Within PBE+U, K2Bi2Cr2O7 (space group C2/m) is found to have a highest spin moment of any atom of 2.800 Bohr magnetons.
Within r2SCAN, Mg2V2CrO8 (space group Cmce) is found to have a highest spin moment of any atom of 3.420 Bohr magnetons.
Within r2SCAN, cubic Ba1 Fe3 Mn4 O12 (space group Im3̄, cubic) is found to have a highest spin moment of any atom of 4.020 Bohr magnetons.
Within PBE+U, CsYNiF6 (space group Imma) is found to have a highest spin moment of any atom of 1.840 Bohr magnetons.